First-principles data

trigonal C2 Gd2 O7 in P321 by hybrid DFT (HSE06) (remark: the magnetic order is undecided) -> net magnetization 0.0 μB per atom